Crystal & Symmetry & Case & Functional & Remark & Sc 2p XPS chemical shift vs. the equivalent site in the defect-free crystal [eV] & Sc 2p core-level binding energy shift relative to the average over Sc sites in the perfect crystal [eV] \\
\hline
cubic scandia & Ia3̄, no. 206 & F atom occupying an O lattice site adjacent to an O monovacancy, charge -1, atom: Sc with 4 O at 2.05 to 2.22 Å and 1 F at 2.55 Å, 2.0 Å from the defect & HSE06 ΔSCF on r2SCAN geometries & such values missed their lab check, which had only other elements & -3.29 & -3.32 \\